First-principles data

compound; symmetry; method; result
TlCuSe; P4/nmm; r²SCAN+rVV10; "principal EFG component Vzz at the Tl site 3.25 ×10²¹ V/m²; asymmetry parameter η of the Tl EFG tensor 0.00; principal EFG component Vzz at the Cu site -0.79 ×10²¹ V/m²; asymmetry parameter η of the Cu EFG tensor 0.00; abs(CQ) for Cu 4.19 MHz; highest nuclear quadrupole resonance frequency of copper 2.10 MHz"
SrAsS3; P21/c; r²SCAN+SOC; "spin splitting ΔEVB 0.00 meV; coefficient α of the SOC-induced valence-band spin splitting 0.00 eV Å; spin-splitting energy ΔE (CB) 0.00 meV; spin-splitting strength α in the conduction band 0.00 eV Å"